* m-Hf$_{0.5}$Zr$_{0.5}$O$_2$ (010) slab in vacuum (P21/c, 6 cation layers), Hf and Zr in alternate planes, with 1 H2O taken up on each face per 27 Å² cell: r2SCAN+rVV10 (remark: not checked against measurements; sensitive to the arrangement of H) deviation of the cation interplanar spacing d_1,2 from its bulk value (planes indexed from the higher-vacuum-level surface) 0.0 %, deviation of the cation interplanar spacing d_2,3 from its bulk value (planes indexed from the higher-vacuum-level surface) 0.3 %, deviation of the cation interplanar spacing d_3,4 from its bulk value (planes indexed from the higher-vacuum-level surface) -0.1 %, deviation of the cation interplanar spacing d_4,5 from its bulk value (planes indexed from the higher-vacuum-level surface) 0.3 %, deviation of the cation interplanar spacing d_5,6 from its bulk value (planes indexed from the higher-vacuum-level surface) 0.0 %
* m-ZrO$_2$ (010) slab in vacuum (P21/c, 6 cation layers), with 2 H2O taken up on each face per 27 Å² cell: r2SCAN+rVV10 (remark: not checked against measurements; sensitive to the arrangement of H) deviation of the cation interplanar spacing d_1,2 from its bulk value (planes indexed from the higher-vacuum-level surface) 0.3 %, deviation of the cation interplanar spacing d_2,3 from its bulk value (planes indexed from the higher-vacuum-level surface) 0.2 %, deviation of the cation interplanar spacing d_3,4 from its bulk value (planes indexed from the higher-vacuum-level surface) 0.0 %, deviation of the cation interplanar spacing d_4,5 from its bulk value (planes indexed from the higher-vacuum-level surface) 0.1 %, deviation of the cation interplanar spacing d_5,6 from its bulk value (planes indexed from the higher-vacuum-level surface) 0.6 %